First-principles data

Formula	Space group	Case	Method	Result
Ti2TaSiGe5	C2	-	PBEsol+DMFT	largest lasting moment of a d shell in the paramagnet 0.100 μB; largest instantaneous moment of a d shell 1.631 μB; mass enhancement of the quasiparticles 1.081
Mn3Co2PtNi2	Fmmm	-	PBEsol+DMFT	largest lasting moment of a d shell in the paramagnet 3.185 μB; largest instantaneous moment of a d shell 3.428 μB
Ti2IrGa3	R-3m	-	PBEsol+DMFT	largest lasting moment of a d shell in the paramagnet 0.236 μB; largest instantaneous moment of a d shell 1.640 μB; mass enhancement of the quasiparticles 1.202
RhPt3	Pm-3m	-	PBEsol+DMFT	largest lasting moment of a d shell in the paramagnet 0.253 μB; largest instantaneous moment of a d shell 1.296 μB; mass enhancement of the quasiparticles 1.105
Sc2TiN3	I4/mmm	-	PBEsol+DMFT	largest lasting moment of a d shell in the paramagnet 0.084 μB; largest instantaneous moment of a d shell 1.375 μB; mass enhancement of the quasiparticles 1.110
MoWPt4	C2/m	-	PBEsol+DMFT	largest lasting moment of a d shell in the paramagnet 0.132 μB; largest instantaneous moment of a d shell 1.776 μB; mass enhancement of the quasiparticles 1.042
Ru3Te4	R-3m	-	PBEsol+DMFT	largest lasting moment of a d shell in the paramagnet 0.170 μB; largest instantaneous moment of a d shell 1.564 μB; mass enhancement of the quasiparticles 1.174
CoNiCu	I4mm	-	PBEsol+DMFT	largest lasting moment of a d shell in the paramagnet 1.172 μB; largest instantaneous moment of a d shell 1.701 μB; mass enhancement of the quasiparticles 2.838
HfCoSi	Pnma	+1.8% shear strain between [001] and [100]	PBEsol+DMFT	largest lasting moment of a d shell in the paramagnet 0.167 μB; largest instantaneous moment of a d shell 1.404 μB; mass enhancement of the quasiparticles 1.210
FeIr4In3	P4/mmm	on the lattice of FeIr4Al3	PBEsol+DMFT	largest lasting moment of a d shell in the paramagnet 2.777 μB; largest instantaneous moment of a d shell 2.926 μB
CuNiSn	P-62m	-	PBEsol+DMFT	largest lasting moment of a d shell in the paramagnet 0.051 μB; largest instantaneous moment of a d shell 0.939 μB; mass enhancement of the quasiparticles 1.208
Mn3NiS6	R-3	-	PBEsol+DMFT	largest lasting moment of a d shell in the paramagnet 3.636 μB; largest instantaneous moment of a d shell 3.810 μB
MnNi7	P-6m2	-	PBEsol+DMFT	largest lasting moment of a d shell in the paramagnet 3.472 μB; largest instantaneous moment of a d shell 3.647 μB
FeNi8Ag2	C2/m	-	PBEsol+DMFT	largest lasting moment of a d shell in the paramagnet 2.525 μB; largest instantaneous moment of a d shell 2.753 μB
Mn3Co3Pt2Ni2	P4mm	-	PBEsol+DMFT	largest lasting moment of a d shell in the paramagnet 3.214 μB; largest instantaneous moment of a d shell 3.447 μB
full-Heusler ZrCo2Ga	Fm-3m	+2% biaxial strain in the (001) plane	PBEsol+DMFT	largest lasting moment of a d shell in the paramagnet 0.399 μB; largest instantaneous moment of a d shell 1.448 μB; mass enhancement of the quasiparticles 1.782